DFT results

Crystal  Symmetry  Functional  Density of electronic states g(E) within roughly 0.2 eV on either side of the Fermi level [states/eV per atom]  Average electron speed at the Fermi level [10⁵ m/s]  Spin polarization near the Fermi level [%]  Largest local spin magnetic moment μ_spin [Bohr magnetons]
VSe2 (vanadium diselenide)  R3m  rVV10  0.373  1.498  -60.72  0.933